First-principles data

We ran DFT (PBEsol) on trigonal lithium aluminate (#156) and found that its volumetric mass density is 2.749 g/cc, its average nearest-neighbour interatomic distance is 1.773 angstrom, its lattice constant a is 3.047 angstrom, its lattice constant c is 4.950 angstrom and its avg. NN distance at the Li site (4 neighbors) is 1.907 angstrom. Experimentally, LiAlO2 (phase not stated) has a density of 2.554 g/cm³.

We ran DFT (PBE) on rhombohedral MgAl2N2 (#166) and found that its volumetric mass density is 3.078 g/cc, its average nearest-neighbour interatomic distance is 2.018 angstrom, its lattice constant a is 3.028 angstrom, its lattice constant c is 21.66 angstrom and its avg. NN distance at the Al site (3 neighbors) is 1.962 angstrom.